First-principles data

When gaseous Rh(NMe2)2 (name: bis(dimethylamido)rhodium) is calculated with ωB97M-V//ωB97X-D3(BJ) (remark: a ground state's spin is unsure; spin-contaminated), the proportion of Rh 4d character in the extra electron's orbital in the optimised anion structure is 52 %, the proportion of Rh 5s character in the extra electron's orbital in the optimised anion structure is 36 %, the proportion of N 2p character in the extra electron's orbital in the optimised anion structure is 9 % and the rms radius of the added electron's orbital at the anion equilibrium geometry is 1.7 Å.
When gaseous RhCl2(NH2) (name: amidodichlororhodium) is calculated with ωB97M-V//ωB97X-D3(BJ), the proportion of Rh 4d character in the extra electron's orbital in the optimised anion structure is 78 %, the proportion of Cl 3p character in the extra electron's orbital in the optimised anion structure is 21 % and the rms radius of the added electron's orbital at the anion equilibrium geometry is 1.5 Å.
We ran ωB97M-V//ωB97X-D3(BJ) on gaseous Rh(dmae)2 (name: bis(2-dimethylaminoethoxo)rhodium) and found that its proportion of Rh 4d character in the extra electron's orbital in the optimised anion structure is 84 %, its proportion of O 2p character in the extra electron's orbital in the optimised anion structure is 13 % and its rms radius of the added electron's orbital at the anion equilibrium geometry is 1.3 Å.
When gaseous Rh(CO)(N2) (name: carbonyl(dinitrogen)rhodium) is calculated with ωB97M-V//ωB97X-D3(BJ), the proportion of Rh 4d character in the extra electron's orbital in the optimised anion structure is 58 %, the proportion of Rh 5s character in the extra electron's orbital in the optimised anion structure is 36 % and the rms radius of the added electron's orbital at the anion equilibrium geometry is 1.6 Å.
When gaseous RhCp2 (name: bis(cyclopentadienyl)rhodium) is calculated with ωB97M-V//ωB97X-D3(BJ), the proportion of Rh 4d character in the extra electron's orbital in the optimised anion structure is 53 %, the proportion of C 2p character in the extra electron's orbital in the optimised anion structure is 46 % and the rms radius of the added electron's orbital at the anion equilibrium geometry is 2.1 Å.